Simulation summary

[DFT-r2SCAN] VPt6Pd (space group P4/mmm), neutral Pt vacancy (next to 2 Pd, 8 Pt and 2 V), 32-atom cell: density of electronic states g(E) within roughly 0.4 eV on either side of the Fermi level = 0.943 states/eV per atom